Computed values

Calculations on the Si_Hf-Hᵢ complex in HZO (HfZrO₄) (Pc) (ferroelectric orthorhombic phase with alternating (001) planes of Hf and Zr, q = 0, S = 1/2, near-C1 symmetry) with HSE (remark: this charge is never the stable one) yield a total spin population on the H atoms of 0.22 electrons, a total spin population on the Hf atoms of 0.01 electrons, a total spin population on the O atoms of 0.35 electrons, a total spin population on the Si atoms of 0.39 electrons and a total spin population on the Zr atoms of 0.02 electrons.
With HSE, we obtain for N on O's site next to interstitial H in HfO2 (Pca21) (charge -1, spin 1/2, on the O site with 3 Hf at a mean 2.10 Å, about C1 symmetry) (remark: this charge is never the stable one; the electron may be partly the host's own) a total spin population on the H atoms of 0.01 electrons, a total spin population on the Hf atoms of 0.64 electrons, a total spin population on the N atoms of 0.00 electrons and a total spin population on the O atoms of 0.35 electrons.
Calculations on interstitial H next to interstitial H in cubic Y2O3 (Ia-3) (charge -1, spin 1/2, about C3 symmetry) with PBEsol on HSE06 geometries (remark: this charge is never the stable one) yield a total spin population on the H atoms of 0.53 electrons, a total spin population on the O atoms of 0.45 electrons and a total spin population on the Y atoms of 0.02 electrons.
Calculations on the Si_In-Hᵢ complex in indium phosphide (InP) (defect charge +1, electron spin 1/2, point symmetry close to C_3v) with PBEsol on HSE06 geometries (remark: this charge is never the stable one) yield a total spin population on the H atoms of 0.14 electrons, a total spin population on the In atoms of 0.12 electrons, a total spin population on the P atoms of 0.52 electrons and a total spin population on the Si atoms of 0.22 electrons.